DFT results

- otherwise bare Ge(001)-(2×1) strained +1.5% in plane, reaction SiH2* → SiH* + H* (decomposition of an adsorbed fragment; the group's H moves to a surface Ge atom that is bonded to its site) bridging neighbouring atoms of two dimers in one row (Ge and Ge), surface cell area 2.64 nm²: RPBE//r2SCAN+rVV10 (remark: not checked against measurements) reaction energy (to the product, at the best site found) -0.38 eV
- the reaction Mo(OH)Cl3* + H* → MoCl3* + H2O* on Mo(110): RPBE//rev-vdW-DF2 (remark: this method puts whole depositions too far uphill) reaction energy (each species adsorbed separately) 1.45 eV
- reaction Mo((CH3)3CN)* → Mo* + (CH3)3CN* on Mo/N-terminated β-Mo2N(001): optB88-vdW//rev-vdW-DF2 (remark: this method puts whole depositions too far uphill; the program warned about an electronic state) reaction energy (each species adsorbed separately) 0.34 eV
- decomposition of surface-bound CH3C(CH2)C(CH2)CH2 to surface-bound CH3C(CH)C(CH2)CH2 and hydrogen adatom on Ru(10-15): r2SCAN+rVV10//rev-vdW-DF2 (remark: not checked against measurements) reaction energy (each species adsorbed separately) -0.16 eV
- CH3NC(CH3)NCHO + O → CH3NC(CH3)NCO + OH reaction with all species adsorbed on Cu(111): RPBE//rev-vdW-DF2 (remark: not checked against measurements) reaction energy (each species adsorbed separately) 0.22 eV
- clean GaN(0001) with N adatoms, strained by +3.0% in its plane, reaction 2 N (adatoms) → N2(g) (desorption of a group V dimer) at two adatoms in neighbouring hollows (bare N and bare N), not counting the cost of moving one adatom there from the 2×2 pattern, 1.11 nm² cell: HSE06-D3(BJ)//r2SCAN+rVV10 (remark: not checked against measurements; the surface rearranged as it relaxed) reaction energy (to the separated products) 0.00 eV
- OH-covered a-SiO2 with 4.1 OH nm⁻², reaction O-H* + O-SiH2(NEt2)* → (O)2SiH2* + HNEt2 (later ligand exchange; following O-H* + SiH2(NEt2)2 → O-SiH2(NEt2)* + HNEt2; the grafted Si is bonded to one O of the surface), surface cell area 1.45 nm²: rev-vdW-DF2//r2SCAN+rVV10 (remark: not checked against measurements; may be largely strain; one patch of a glass that a learned potential made) reaction energy (to the separated products) 0.25 eV, reaction energy (to the adsorbed products, before desorption) -0.22 eV, desorption energy of the gaseous product 0.48 eV
- CHCH(O)CHC + O → CCHCH(C)O + OH reaction with all species adsorbed on Ir(111): optB88-vdW//rev-vdW-DF2 (remark: not checked against measurements) reaction energy (each species adsorbed separately) 0.34 eV